Simulation summary

MoNbTiGe [P4mm] was studied in GGA-PBEsol, where its bulk modulus equals 187 GPa. Mg₆GeO₈ [Fm3̄m] (biaxial ε∥ = -1.5%, (001) plane) was studied in GGA-PBEsol, where its volume equals 9.7 Å³ per atom. Within r²SCAN, AgY₂Ge [Amm2] is found to have a density of 6.155 g/cm³, a mean distance to the nearest neighbour of 2.913 Å, a lattice constant a of 4.289 Å, a lattice constant b of 4.110 Å, a lattice constant c of 10.97 Å and a mean distance from the Ag site to its 9 nearest neighbours of 3.016 Å. Mg5InAl [P4/mmm] was studied in GGA-PBEsol, where its shear modulus (Hill average) equals 18.32 GPa, its Young's modulus (Hill average) equals 47.70 GPa, its elastic constant C11 equals 68.58 GPa, its elastic constant C12 equals 17.78 GPa, its elastic constant C13 equals 33.94 GPa and its elastic constant C33 equals 52.53 GPa.